Simulation summary

We ran rev-vdW-DF2 on cyclo[C(CH2CH3)CH2CH2CHCH] adsorbed on Al-terminated Ni2Al3(10-11) (remark: this method missed its lab check) and found that its formation energy referenced to gas-phase CH$_4$ and H$_2$ is 4.65 eV. We ran LDA on wurtzite-type Zn$_{0.67}$Mg$_{0.33}$O containing Ge at 4.17% of cation sites and charge-balancing cation vacancies at 4.17% of cation sites (stress-free, one quasi-random Zn28Mg16Ge2O48 cell, single domain) (remark: the same calculation in r2SCAN+rVV10 missed its lab check) and found that its d33 piezoelectric coefficient is 19.9 pm/V, its d31 piezoelectric coefficient is -8.1 pm/V, its d15 piezoelectric coefficient is -11.1 pm/V and its substrate-clamped piezoelectric response d33,f along c is 10.26 pm/V.